Compound & Symmetry & Case & Functional & Remark & Result \\
\hline
Ti$_2$PtCuIn$_2$ & P$\bar{6}$m2 & - & r²SCAN & - & ρλ product along [001] 5.256 10⁻¹⁶ Ω m² \\
TiGaSi & Cmcm & - & HSE12 & - & volume per atom 14.8 Å³ per atom \\
SrCa$_2$NSb & P4/mmm & - & PET-OMAD-S+D3(BJ) (machine-learned potential) & - & heat of formation -1.23 eV atom⁻¹ \\
B$_2$NP & P3m1 & pressure: 8 GPa & GFN1-xTB (tight binding) & - & calculated lowest direct bandgap 1.471 eV \\
AgCu$_2$AuSn$_2$ & I4mm & - & r²SCAN+SOC & doubtful: it includes the strain energy of another functional's geometry & heat of formation 0.02 eV atom⁻¹ \\
In$_2$STe$_2$ & Cc & - & GGA-PBEsol & - & Γ-point frequency of the computational cell's topmost phonon branch 321.6 cm⁻¹ \\
ScInN2 & P4mm & - & r²SCAN & - & calculated lowest direct bandgap 1.009 eV \\
Ti$_2$Mo$_2$CN & Imm2 & - & GGA-PBEsol & - & DOS within ~0.2 eV of E$_F$ 0.741 states/eV per atom; shear modulus (VRH average) 100.8 GPa; Hill-averaged Young's modulus 261.4 GPa; polarization-averaged intraband plasma energy 4.080 eV; ρ × λ (directional average) 10.05 10⁻¹⁶ Ω m²; Hill-averaged Poisson ratio 0.297 \\
MgAl$_2$Se$_4$ & I$\bar{4}$2m & - & EV93 & - & ⟨ε$_∞$⟩ 4.997; n$_∞$ (orientational average) 2.236; signed birefringence (n$_ε$ − n$_ω$) -0.091 \\
RhNi$_3$ & I4/mmm & at the lattice parameters of CoNi$_3$ & PBEsol+SOC & - & DOS within ~0.2 eV of E$_F$ 1.508 states/eV per atom; largest single-site spin moment (m$_{max}$) 0.594 Bohr magnetons; maximum magnitude of the site-projected orbital moment 0.037 Bohr magnetons \\
Cs2Al2P2S & C2/m & -2% biaxial strain in the (001) plane & HSE & - & calculated lowest direct bandgap 2.765 eV; energy relative to the unstrained structure 6.004 meV atom⁻¹; average in-plane stress (σ$_{xx}$ + σ$_{yy}$)/2 (tensile > 0) -1.778 GPa \\
Y2AuGe & Amm2 & on the lattice of Y2PdGe & r²SCAN & - & lowest optical phonon frequency at Γ (imaginary shown as negative) 88.11 cm⁻¹ \\